First-principles data

formula & space group & method & remark & ΔH$_{mix}$ relative to Ti$_{4}$N (Cmmm) and Hf$_{4}$N (Cmmm) [meV/atom] \\
\hline
Ti$_{3}$HfN & No. 38 & r2SCAN & doubtful: the cell and its end members may not have kept one structure & 34.49 \\